First-principles data

With HSE06 on r2SCAN geometries, we obtain for an O atom (bonded to 2 Ga and 1 Zn; 3.79 Å from the defect) at an O vacancy with one H 2.9 Å away (charge -1; as H on metal; the missing O was bonded to 3 In; the metals nearest to the vacant site are In at 1.9 Å, In at 1.9 Å, In at 2.0 Å, Zn at 2.9 Å and Ga at 3.5 Å) in a-InGaZnO4 cooled at a rate of 3 × 10¹² K/s (remark: such values missed their lab check; a learned potential made the glass; metals trap two of the electrons, and in HSE06 such forms are almost never as stable as charge +1; includes a lasting rearrangement of the glass) a nuclear quadrupole coupling constant C_Q of ¹⁷O of 3.24 MHz.
With PBE0-D3(BJ)//ωB97X-D3(BJ), we obtain for gaseous Mo(CH3O)CpCl2 a singlet energy relative to the triplet of 20.6 kJ mol⁻¹.
Calculations on TaF5 + HBr → TaBrF4 + HF (gas-phase protonolysis) with transition-state theory with Eckart tunneling on r2SCAN-D4//ωB97X-D3(BJ) (remark: the same calculation in ωB97M-V missed its lab check on rates) yield a log10 of the bimolecular rate constant in cm³/(molecule·s) at 100 °C (high-pressure limit) of -15.2, a log10 of the bimolecular rate constant in cm³/(molecule·s) at 200 °C (high-pressure limit) of -14.7, a log10 of the bimolecular rate constant in cm³/(molecule·s) at 300 °C (high-pressure limit) of -14.3 and a log10 of the bimolecular rate constant in cm³/(molecule·s) at 400 °C (high-pressure limit) of -14.1.
Calculations on a shorted capacitor of polar (Pca21) Hf0.5Zr0.5O2 (111) between Ir(111) electrodes (10 cation planes thick, ordered alloy, fcc Ir strained to fit the film, abrupt single-domain model, polarization counted from cubic fluorite) with TASK on r2SCAN+rVV10 geometries (remark: not checked against measurements) yield an E⊥ in the film (normal to the film plane, negative if opposing P) of 0.6 MV/cm.
With HSEsol, we obtain for a complex of magnesium at the aluminum position and titanium at the aluminum position (MgAl–TiAl) in aluminum nitride (lowest-energy configuration for each charge state) (remark: not checked against measurements) a relaxation volume ΔV_rel of the 0 charge state of 6.8 Å3, a slope of the defect formation energy versus biaxial strain in the (001) plane (tensile positive) for charge state 0 of -190 meV/% and a strain derivative of the defect formation energy under uniaxial tension along [100], charge state 0 of -67 meV/%.
Calculations on an O atom (bonded to 3 Zn; 3.21 Å from the defect) at an O vacancy holding two H (charge 0; as two H on metals; the missing O was bonded to 2 Ga and 1 Zn; nearest metals Ga at 1.8 Å, Ga at 1.9 Å, Zn at 2.5 Å, Ga at 2.6 Å and Zn at 3.2 Å) in amorphous 1:3:6 indium-gallium-zinc oxide with HSE06 on r2SCAN geometries (remark: such values missed their lab check; a learned potential made the glass) yield a nuclear quadrupole coupling constant C_Q of ¹⁷O of 4.22 MHz.
With r2SCAN ΔSCF on r2SCAN+rVV10 geometries, we obtain for a C atom (in CO2; bonded to 2 O, and to Si of the surface) of reacted CO2 (inserted into a surface Si-Si bond) on Si(100)-(2×1) slab with one NH2 at the same end of every dimer in a row and one H at the opposite end (adsorbate coverage of 0.85 per nm²) (remark: not checked against measurements; other products may be lower; less sure, as electrons probably drifted into a level that the hole pulls down) a shift in C 1s core ionisation energy relative to carbon attached to 2 O in CO2 gas of -6.08 eV and a C 1s final-state shift (screening part only) vs. C bonded to 2 O in CO2(g) of -4.19 eV.
Calculations on the second activated complex formed as HF acts with H3O⁺ to break the In–N bond of InCl2(H2O)-NHIn(OH)2(H2O) (a cluster mimicking InN) in aqueous solution (3 further explicit waters, etchant at 1 mol/L, its parts already together, a path on which the metal first binds the new group; at this point: In-N breaks and H transfer) with ωB97M-V/SMD//B3LYP-D4 yield a Wiberg bond index of the In–N bond to the leaving group of 0.11, a central In atomic charge (IAO) of 1.34 e and a q_IAO(leaving N) of -1.01 e.
Calculations on Pt2Si (space group I4/mmm) (in tension along [001], other stresses relaxed) with r2SCAN (remark: past the first instability in r2SCAN) yield a shortest interatomic distance d(Pt–Pt) at the highest stress for pairs that were neighbours before straining of 2.6 Å, a max. Pt-Pt interatomic distance at max. stress (zero-strain neighbor list) of 4.17 Å, a smallest platinum–silicon separation at maximum stress between atoms that were neighbours at zero strain of 2.78 Å and a longest Pt-Si distance at maximum stress among pairs that are neighbours in the undeformed lattice of 2.78 Å.
Calculations on Ca on Ga's site next to a vacancy of Ga in wurtzite GaN (space group P63mc) (net spin 2 μB at charge +2 and 1 μB at charge +1) with r2SCAN (remark: the same atoms are lower as another defect; one charge would lose its carrier to a band; this method missed its lab check) yield a charge-state transition level (2+/+) referenced to the VBM of -0.13 eV and a charge-state transition level (2+/+) under the CBM of 2.49 eV.
Calculations on Ag diffusion along the coincidence interface of Cu(111) with Si-terminated 3C-SiC(111) (matched at 13:9 surface cells, rotated by 13.9°, SiC strained by -1.4% and -1.4%) with r2SCAN (remark: this method missed its lab check; an idealized interface) yield a migration energy of the Ag–vacancy pair on Cu sites along [-101] of 0.74 eV and a migration energy of the Ag–vacancy pair on Cu sites along [1-21] of 0.74 eV.
With HSE06, we obtain for Al on Hf's site next to Y on Zr's site in HfZrO4 (space group Pc) (polar orthorhombic phase, Hf and Zr in alternate (001) planes, charge -1, spin 1/2, about C1 symmetry, nucleus: O with 1 Al at 1.93 Å, 1 Hf at 2.37 Å and 1 Y at 2.45 Å, with the most spin) (remark: this charge is never the stable one) a ¹⁷O A-tensor eigenvalue of smallest magnitude of 72.9 MHz, a ¹⁷O principal hyperfine coupling constant (middle by magnitude) of 74.1 MHz, an oxygen-17 hyperfine interaction tensor eigenvalue farthest from zero of -294 MHz and a core spin-polarisation contribution to A_iso(¹⁷O) of 105 MHz.
Calculations on tellurium at the oxygen position (TeO) in c-indium oxide (charge +1, spin 1/2, about C1 symmetry, nucleus: In with 5 O at 2.08 to 2.28 Å and 1 Te at 3.06 Å, 3.06 Å from the atom with the most spin) with DD-PBE0 on HSE06 geometries (remark: this charge is never the stable one) yield a ¹¹⁵In nuclear quadrupole coupling constant of 172 MHz and a Voronoi spin population of the atom of 0.086 electrons.
With HISS + one-dimensional multiphonon theory with HSE06 coupling, we obtain for Ru on Ti's site in rutile TiO2 (space group P42/mnm) (net spin 3 μB at charge +1 and 2 μB at charge 0, in a metastable form at charge +1) (remark: depends on the cell's size; the host also self-traps holes; other routes probably dominate; such values missed their lab check badly, and real capture can be far faster) a σp(T = 300 K) for direct multiphonon capture of a hole at a defect of charge 0 of 1.4e-21 cm².
With r2SCAN, we obtain for an O atom (of a hydroxyl; neighbours Zn at 1.94 Å (which has 4 O), Zn at 2.05 Å (6 O); H at 0.975 Å; 0.97 Å from the defect) at interstitial H (charge -1; as a hydroxyl; nearest metals Zn at 2.2 Å, Zn at 2.5 Å, Ga at 2.7 Å, Ga at 2.8 Å and Ga at 3.0 Å) in amorphous Ga-Zn-O with Ga:Zn = 1:1 (remark: such values missed their lab check; a learned potential made the glass; metals trap two of the electrons) a nuclear quadrupole coupling constant C_Q of ¹⁷O of -4.75 MHz and a quadrupolar asymmetry of 0.66.
Calculations on a Ga atom (neighbours O at 1.79, 1.83 and 1.87 Å; H at 1.64 Å; nearest metal Ga at 3.04 Å; 1.64 Å from the defect) at an O vacancy holding one H (charge +1; as H on metal; the missing O was bonded to 1 In and 2 Ga; nearest metals Ga at 1.7 Å, Ga at 1.8 Å, In at 2.6 Å, Ga at 3.3 Å and In at 3.7 Å) in amorphous In-Ga-O with In:Ga = 1:5 with HSE06 ΔSCF on r2SCAN geometries (remark: not checked against measurements; a learned potential made the glass; without the cell's charged background, about 0.2 eV higher per unit of positive charge) yield a Ga 2p core-level binding energy shift relative to the Ga average in the defect-free film of 0.09 eV.
With r2SCAN, we obtain for a complex of gallium at the zirconium position and silicon at the zirconium position (GaZr–SiZr) in monoclinic zirconia (lowest-energy configuration for each charge state) (remark: not checked against measurements) a defect relaxation volume in charge state -1 at EF = E_VBM of -0.6 Å3, a relaxation volume of the defect with charge -1, electron chemical potential at the CBM of -0.8 Å3, a strain derivative of the defect formation energy, dE_f/dε, for biaxial tension in the (001) plane, q = -1, EF at the VBM of 257 meV/% and a strain derivative of the defect formation energy under uniaxial tension along [100], charge state -1, Fermi level at the VBM of 37 meV/%.
With harmonic transition-state theory on r2SCAN+rVV10//rev-vdW-DF2, we obtain for the reaction Mo(NH)(PF3)4* → Mo(PF3)4* + NH* on Mo/N-terminated β-Mo2N(001) (remark: the same calculation in rev-vdW-DF2 missed its lab check on barriers; further bonds break past the saddle) a log10 kb (s⁻¹ per site, unit coverages) at 300 °C of 6.9.
Calculations on the reaction SiH(NMe2)3 → SiH(NMe2)2* + NMe2* (dissociative adsorption) on bare α-Al2O3(0001) (cell area 1.37 nm²) with RPBE//r2SCAN+rVV10 (remark: not checked against measurements) yield an E(pre-reaction complex) − E(surface) − E(gas-phase reactant) of -0.27 eV and a ΔEr (separated reactants → product) at the best site found of -0.91 eV.
With HSE06, we obtain for polar Pca2₁ Hf0.5Zr0.5O2 with cation-site La and anion-site H fractions of 6.25% and 3.12% respectively (stress-free, one Hf15Zr15La2O62H2 SQS, monodomain, 1 = long axis, 3 = polarization direction with fluorite as the nonpolar reference) (remark: not checked against measurements) an elastic constant C44 of 91 GPa, an elastic constant C55 of 78 GPa and an elastic constant C66 of 115 GPa.
With transition-state theory on rev-vdW-DF2//r2SCAN+rVV10, we obtain for the etch step (*O)3Si(OH) + HCl(g) → (*O)2SiCl(OH) + *OH (HCl breaking the Si-O back bond) on α-quartz SiO2(10-10) with 7.6 vicinal silanols per nm² (1.31 nm² cell) (remark: r2SCAN+rVV10 missed its lab check on barriers) a log10 of the rate of passage through the TS in s⁻¹ per free site from the gas-phase reactant at 1 Torr and 25 °C of -27.6, a log10 of the rate of passage through the TS in s⁻¹ per free site from the gas-phase reactant at 1 Torr and 250 °C of -14.8, a log10 of the rate of passage through the TS in s⁻¹ per free site from the gas-phase reactant at 1 Torr and 600 °C of -7.8, a decadic logarithm of the barrier-crossing rate constant in s⁻¹ from the adsorbed state at 25 °C of -23.4, a decadic logarithm of the barrier-crossing rate constant in s⁻¹ from the adsorbed state at 250 °C of -8.0 and a decadic logarithm of the barrier-crossing rate constant in s⁻¹ from the adsorbed state at 600 °C of 0.1.
Calculations on the gas-phase dissociative electron attachment e⁻ + MnCp(CO)(NCMe) → Mn(CO)(NCMe) + Cp⁻ (NCMe: acetonitrile) with B2GP-PLYP-D3(BJ)//ωB97X-D3(BJ) (remark: not checked against measurements; a ground state's spin is unsure; spin-contaminated) yield a thermodynamic threshold (T = 0 K) of 1.47 eV.
With binary-encounter-Bethe (BEB) theory on Hartree-Fock orbitals with an ωB97M-V threshold, we obtain for gaseous GeCl(OEt) (name: chloro(ethoxo)germanium) (remark: this method missed its lab check) a total electron ionization (EI) cross-section maximum of 12.9 Å².
With DD-PBE0 on HSE06 geometries, we obtain for a complex of phosphorus at the silicon position and titanium at the hafnium position (PSi–TiHf) in hafnon (hafnium silicate) (charge -1, spin 1, about Cs symmetry, nucleus: Si with 4 O at 1.60 to 1.63 Å, 3.51 Å from the atom with the most spin) a Voronoi spin population of the atom of 0.004 electrons.
With HSE06, we obtain for Ti on Zn's site in zinc-blende ZnS (space group F-43m) (in its lowest form at each charge) (remark: not checked against measurements) a change in defect formation energy at -1.5% volumetric strain under hydrostatic deformation, charge state 0 of 54 meV, a change in defect formation energy at +1.5% volumetric strain under hydrostatic deformation, charge state 0 of -52 meV, a ΔEf at -2% biaxial strain in the (001) plane, lowest-energy defect orientation, q = 0 of 52 meV, a ΔEf at +2% biaxial strain in the (001) plane, lowest-energy defect orientation, q = 0 of -63 meV, an E_form(ε = -1%) − E_form(ε = 0), uniaxial σ ∥ [110], q = 0, lowest-energy orientation of 14 meV and an E_form(ε = +1%) − E_form(ε = 0), uniaxial σ ∥ [110], q = 0, lowest-energy orientation of -16 meV.
With r2SCAN+rVV10, we obtain for a substrate-free HfO2 film 6 cation layers thick, cut parallel to the (010) plane of the non-polar Pbcn crystal (indexing cell 4.9 Å × 5.7 Å × 5.2 Å, H2O uptake of 2 per 25 Å² per side) (remark: not checked against measurements; it may have no barrier to the lower form; sensitive to the arrangement of H; only metastable; the k-mesh can miss a band edge) an ionization energy (IE) on the side with the higher vacuum energy of 6.74 eV, an ionization potential (IP) at the face with the lower vacuum level of 6.71 eV, an electron affinity of the surface with the higher vacuum level of 1.38 eV, an electron affinity (E_vac − EC), lower-E_vac surface of 1.35 eV and a calculated band gap (counting any surface states) of 5.4 eV.
With rev-vdW-DF2//r2SCAN+rVV10, we obtain for the reaction Ga(C2H5)3(g) → Ga(C2H5)2* + C2H5* (dissociative adsorption; Ga(C2H5)2 goes to the N atom and C2H5 to the In atom) at two top atoms that face each other across a trough (bare In and bare N) on clean InN (10-10) facet (1.61 nm² supercell) (remark: not checked against measurements) an adsorption energy before reaction, E(adsorbed) − E(separated) of -1.80 eV and a reaction energy relative to the separated reactants of -2.08 eV.
Calculations on an ordered monolayer of the alcohol C8H18O (R-OH → RO* + ½ H2, R = octyl) on clean Al(111) (3.63 × 10¹⁴ molecules/cm², 1 per cell) with BEEF-vdW on rev-vdW-DF2 geometries (remark: this kind of calculation missed its lab check; such changes were mostly too negative; a thicker slab binds a little more weakly) yield a ΔWF upon coating of -1.36 eV.
Calculations on CO on InP(100)-(2×2) whose top layer is P dimers, each capped by one H (adsorbed as the whole molecule, 0.72 per square nanometre) with r2SCAN+rVV10 (remark: at best metastable, as a reacted form is lower in r2SCAN+rVV10; a bond of the surface opens) yield a shortest interfacial C-P bond, adsorbate C to substrate P of 1.66 Å and a largest change in C–O bond distance upon adsorption of 0.035 Å.
With optB86b-vdW on r2SCAN geometries, we obtain for Ir migration by the vacancy mechanism in Ti2AlC (space group P63/mmc) (on Al's site, paired with a vacancy of Al) (remark: the same calculation in r2SCAN missed its lab check; diffusion in real samples may be far faster) an Ea for diffusion, equilibrium cv, vs. bulk Al of 3.57 eV.
With r2SCAN+rVV10, we obtain for a wurtzite-phase Ga0.67Sc0.33N (0001) layer between two grounded Al-terminated RuAl (001) contacts (8 cation planes thick, ordered alloy with zigzag chains of the rarer cation, CsCl-type RuAl strained to fit the film, abrupt single-domain model, at the interface that the polarization points toward) (remark: not checked against measurements) a number of contacts per unit area between film N and electrode Al atoms of 1.2 per nm², a shortest N(film)–Al(electrode) distance of 2.18 Å, an interatomic distance averaged over N(film)···Al(electrode) contacts of 2.18 Å, a number of contacts per unit area between film Ga and electrode Al atoms of 11.7 per nm², a shortest Ga(film)–Al(electrode) distance of 2.56 Å and an interatomic distance averaged over Ga(film)···Al(electrode) contacts of 2.73 Å.
With r2SCAN+rVV10//rev-vdW-DF2, we obtain for F atom transfer from adsorbed SiHF3 to the Si-terminated Mo5Si3(110) surface, leaving SiHF2* (remark: not checked against measurements) an energy change of the surface reaction, each species adsorbed on its own of -0.87 eV.